Simulation summary

Within PBEsol, a neutral Ge vacancy (12-fold site) in Hf10Ge7 (P-31m) (34-atom cell, Ge-rich) is found to have a ΔE$_{f}$ of 4.18 eV.

Within PET-OMat-S (machine-learned potential), a neutral Ge vacancy (site 1 of 2) in Ge2Si5 (I-4m2) (70-atom cell, Ge-rich) is found to have a ΔE$_{f}$ of 2.81 eV.

Within HSE06, a (110) slab of CoLiNa$_{2}$H$_{6}$ (Fm$\bar{3}$m) (9.9 Å film) is found to have an extent of the slab's atomic coordinates along the surface normal of 9.507 Å and a min. internuclear distance of 1.505 Å.

Within HSE06, a (11$\bar{2}$0) slab of CuGdO$_{2}$ (R$\bar{3}$m) (5.4 Å film) is found to have a highest spin moment of any atom of 6.929 μB.

A bromine-for-selenium substitution in Cd$_{6}$SeTe$_{5}$ (P1) (1 in 4) was studied in vdW-DF (remark: doubtful: it includes the strain energy of another functional's geometry), where its energy of substitution equals 0.25 eV.

Within HSE06+D3, CaBiBS4 (C2/m) is found to have a theoretical band gap E$_{g}$ of 2.73 eV.

Within r²SCAN, a zinc-for-nickel substitution in NiRh$_{3}$ (Pm$\bar{3}$m) (1 in 8) is found to have an a-axis lattice constant of 3.751 Å, an average distance from the dopant site to its 12 nearest neighbors of 2.678 Å and a relative change in volume per atom of 0.499 %.

The (110) surface of NbRh2Al3 (P4/mmm) (10.4 Å film) was studied in HSE06, where its theoretical band gap E$_{g}$ equals 0.00 eV.